Computed values

r²SCAN predicts that the bound O–vacancy pair, with the vacancy on the B site, in NbB2 (niobium diboride) [P6/mmm, no. 191] (remark: not checked against measurements; the real crystal is probably full of vacancies, unlike this ideal one) has a base-10 logarithm of the number of vacancies per host atom needed to bind half of the oxygen atoms at 100 °C of -14.8, a base-10 logarithm of the number of vacancies per host atom needed to bind half of the oxygen atoms at 400 °C of -8.6 and a base-10 logarithm of the number of vacancies per host atom needed to bind half of the oxygen atoms at 800 °C of -5.8.